Calculated properties

formula & symmetry & case & method & surface energy [J m-2] \\
\hline
MgBeTe2 & Pna21 & (110) surface & r2SCAN meta-GGA & 0.32 \\
(0001) ReTc3O surface & P-3m1, #164 & - & r2SCAN meta-GGA & 0.04 \\